First-principles data

Task: estimate the LAK with a full core hole on r2SCAN geometries result for an O atom (neighbours Ga at 1.86 Å (which has 6 O), Ga at 1.96 Å (6 O), In at 2.10 Å (6 O), Ga at 2.16 Å (5 O)) in amorphous oxide of In and Ga in the atomic ratio 1:2 (quenched sample no. 1, free of defects, convolved with a 1 eV broadening function, energies calibrated on the observed peak of ZnO) (remark: not checked against measurements; a learned potential made the glass).
Answer: O K-edge absorption intensity at the top of peak 1 of 3 (as a cross section) 0.84 Mb, O K-edge XAS intensity at the top of peak 2 of 3 (as a cross section) 0.91 Mb and absolute height of the 3rd of 3 oxygen K-edge absorption peaks 0.67 Mb

Task: estimate the r2SCAN+rVV10 result for a short-circuited Pt(111)/wurtzite Al<sub>0.67</sub>Sc<sub>0.33</sub>N(0001)/Pt(111) capacitor (8 cation planes thick, ordered alloy with zigzag chains of the rarer cation, fcc Pt strained to fit the film, single domain, with 1/3 O added for each outermost cation at its top interface, polarized toward the top interface) (remark: not checked against measurements).
Answer: avg. out-of-plane polar cation–anion offset (bulk) 0.50 Å